Calculated properties

According to transition-state theory on r2SCAN+rVV10, the reaction O-SnBr3* + NH3 → O-SnBr2(NH2)* + HBr (co-reactant's ligand exchange; following O-H* + SnBr4 → O-SnBr3* + HBr; the grafted Sn is bonded to one O of the surface) on α-cristobalite SiO2(101) with a single-silanol surface concentration of 4.9 × 10¹⁴ cm⁻² (1.63 nm² cell) (remark: this method missed its lab check on barriers; the products lie above the transition state) has a base-10 logarithm of the forward reaction rate (s⁻¹ per vacant site) for the gaseous reactant at 1 Torr and 300 °C of 0.0, a base-10 logarithm of the forward reaction rate (s⁻¹ per vacant site) for the gaseous reactant at 1 Torr and 400 °C of 0.2, a log10 k for the surface reaction of the adsorbed reactant (k in s⁻¹, 100 °C) of -5.0, a log10 k for the surface reaction of the adsorbed reactant (k in s⁻¹, 200 °C) of -1.3, a log10 k for the surface reaction of the adsorbed reactant (k in s⁻¹, 300 °C) of 1.1 and a log10 k for the surface reaction of the adsorbed reactant (k in s⁻¹, 400 °C) of 2.8.